DFT results

According to HISS+SOC, PbSi2Ge3 (space group P3m1, trigonal) (in the unit cell of SnSi2Ge3) has a calculated band gap of 0.0 eV.